Computed values

[Stillinger-Weber (force field)] molybdenum ditelluride (MoTe₂), ultrathin sheet, under an in-plane biaxial strain of +2%: energy relative to the unstrained cell = 9.408 meV/atom, mean in-plane stress, positive in tension = 1.956 N/m
[PBEsol] LuBa₂Cu₃O₆ (P4/mmm), (001) in-plane biaxial strain of -0.8%: energy relative to the unstrained cell = 1.643 meV/atom, mean in-plane stress, positive in tension = -2.482 GPa
[PET-OMAD-S (machine-learned potential)] Ga7AlP3As5 (Pm), +1% biaxial strain in the (001) plane: energy relative to the unstrained cell = 2.082 meV/atom, mean in-plane stress, positive in tension = 1.511 GPa
[PBE] zinc-blende Si₀.₅Ge₀.₅ (F4̄3m), under biaxial strain of +1.6% in the (110) plane, other dimensions fixed: energy relative to the unstrained cell = 6.357 meV/atom, mean in-plane stress, positive in tension = 2.799 GPa
[PBE] wurtzite cadmium sulfide (P6₃mc), (0001) in-plane biaxial strain of -0.75%: energy relative to the unstrained cell = 0.830 meV/atom, mean in-plane stress, positive in tension = -0.659 GPa
[PET-OMAD-S (machine-learned potential)] In₆Se₇ (P2₁/m), (001) in-plane biaxial strain of +1.6%: energy relative to the unstrained cell = 2.640 meV/atom, mean in-plane stress, positive in tension = 1.023 GPa
[PET-OMat-S (machine-learned potential)] Zr₃PtS₈ (R3̄m), (112̄0) in-plane biaxial strain of -3%: energy relative to the unstrained cell = 10.84 meV/atom, mean in-plane stress, positive in tension = -2.666 GPa
[CHGNet 0.3.0 (machine-learned potential)] MgO (Fm-3m), -0.75% uniaxial strain along [110]: energy relative to the unstrained cell = 0.333 meV/atom, uniaxial stress, positive in tension = -1.475 GPa
[PET-OMat-S (machine-learned potential)] tin diselenide (SnSe₂), ultrathin sheet, in-plane uniaxial ε = +1.2%, ⊥ shortest lattice translation: energy relative to the unstrained cell = 1.005 meV/atom, uniaxial stress, positive in tension = 0.610 N/m
[PET-OMAD-S (machine-learned potential)] Nb₅V₂C₃N₄ (Imm2), under biaxial strain of +2.4% in the (001) plane, other dimensions fixed: energy relative to the unstrained cell = 23.30 meV/atom, mean in-plane stress, positive in tension = 14.34 GPa
[PBEsol] InGaPAs (Cm), -0.75% axial strain in the [010] direction: energy relative to the unstrained cell = 0.442 meV/atom, uniaxial stress, positive in tension = -0.739 GPa
[r2SCAN] SiCO4 (P21), +2.4% biaxial strain in the (010) plane, other dimensions held: energy relative to the unstrained cell = 5.804 meV/atom, mean in-plane stress, positive in tension = 4.131 GPa
[PET-OMAD-S (machine-learned potential)] SrPbTi₂O₆ (P4/mmm), (001) in-plane biaxial strain of -2.4%: energy relative to the unstrained cell = 16.04 meV/atom, mean in-plane stress, positive in tension = -9.458 GPa
[PBEsol] K₄ZnP₂ (R3̄m), under biaxial strain of +1% in the (0001) plane, other dimensions fixed: energy relative to the unstrained cell = 0.890 meV/atom, mean in-plane stress, positive in tension = 0.419 GPa
[Stillinger-Weber (force field)] mercury sulfide (HgS) (P6₃mc), (0001) in-plane biaxial strain of +1.5%: energy relative to the unstrained cell = 3.868 meV/atom, mean in-plane stress, positive in tension = 1.625 GPa
[PBEsol] La₂Ru₆InSi₃ (Pmm2), -1.5% axial strain in the [001] direction (remark: doubtful): energy relative to the unstrained cell = 1.418 meV/atom
[EAM (force field)] TiTaAl₆ (P4/mmm), under biaxial strain of +1% in the (001) plane, other dimensions fixed: energy relative to the unstrained cell = 1.959 meV/atom, mean in-plane stress, positive in tension = 1.793 GPa
[PBEsol] Ba4Ti2PtO10 (Cmce), +1% uniaxial strain along [010]: energy relative to the unstrained cell = 0.532 meV/atom, uniaxial stress, positive in tension = 1.162 GPa
[r2SCAN] MgZnSSe (P3m1), (0001) in-plane biaxial strain of +3%: energy relative to the unstrained cell = 13.00 meV/atom, mean in-plane stress, positive in tension = 2.981 GPa
[MACE-MPA-0 (machine-learned potential)] CuPt-type GaAs₀.₅Sb₀.₅, -1% axial strain in the [11̄00] direction: energy relative to the unstrained cell = 0.575 meV/atom, uniaxial stress, positive in tension = -0.687 GPa
[r2SCAN] ZnCdGeSiO₆ (R3), +1% axial strain in the [0001] direction: energy relative to the unstrained cell = 0.494 meV/atom, uniaxial stress, positive in tension = 1.837 GPa
[r2SCAN] In3PAsSb (Cm), -3.6% biaxial strain in the (001) plane: energy relative to the unstrained cell = 23.01 meV/atom, mean in-plane stress, positive in tension = -3.561 GPa
[PET-MAD-S 1.6 (machine-learned potential)] orthorhombic zinc silicon nitride, (010) in-plane biaxial strain of -2%: energy relative to the unstrained cell = 10.19 meV/atom, mean in-plane stress, positive in tension = -8.077 GPa
[PET-OMat-S (machine-learned potential)] HfZr₅N₆ (P6̄m2), (101̄0) in-plane biaxial strain of +2%: energy relative to the unstrained cell = 14.07 meV/atom, mean in-plane stress, positive in tension = 9.110 GPa